Calculated properties

crystal & symmetry & system & method & remark & result & measured \\
\hline
chalcopyrite AIS & - & +2% [100] uniaxial strain & HISS & - & calculated band gap 2.09 eV & unstrained AgInS2 (chalcopyrite, I-42d): band gap 1.9 eV \\
ZnAlGaSe4 & I-4 & - & DFT-LDA & - & energy of formation -0.70 eV/atom & - \\
MnPd5 & Cmmm & - & PET-OMat-S (machine-learned potential) & - & energy of formation -0.18 eV/atom & - \\
rhombohedral Cs2RbRhF6 & R-3, rhombohedral & - & DFT (PBEsol) & - & lowest optical phonon at the zone centre (negative if imaginary) 22.36 cm⁻¹; mean electronic relative permittivity 2.559; long-wavelength refractive index (mean over directions) 1.600; birefringence (extraordinary less ordinary index) 0.001 & - \\
CaIr2SiPb & I4mm & - & HSE12s & - & volume 19.6 Å³/atom & - \\
BaFeO3 & Pm-3m & -0.75% biaxial strain in the (001) plane & BEEF-vdW & without LO-TO splitting & top optical phonon 430 cm-1 & - \\
monoclinic MnRuP4 & P2/m, monoclinic & - & HSE06 hybrid DFT & - & energy of formation -0.43 eV/atom & - \\
hexagonal WPtCu & P-6m2, hexagonal & in the NbPtCu lattice & BLYP & - & density of states within about 0.2 eV of the Fermi level 0.465 states/eV per atom; mean Fermi velocity 4.860 10⁵ m/s & - \\
rhombohedral ordered Mg0.4Zn0.6S0.2Te0.8 & R3m, rhombohedral & - & HSE06 hybrid DFT & doubtful: it includes the strain energy of another functional's geometry & energy of formation -0.86 eV/atom & - \\
orthorhombic Sr2TaNO3 & Cmcm, orthorhombic & under biaxial strain of -3.6% in the (010) plane & r2SCAN meta-GGA & doubtful & mean electronic relative permittivity 5.212; long-wavelength refractive index (mean over directions) 2.283 & - \\
orthorhombic Li2Ga & Cmcm, orthorhombic & - & r2SCAN meta-GGA & - & lowest optical phonon at the zone centre (negative if imaginary) 70.02 cm⁻¹ & - \\
cubic Be3CdTe4 & P-43m, cubic & - & PET-MAD-S 1.6 (machine-learned potential) & - & volume 25.6 Å³/atom & - \\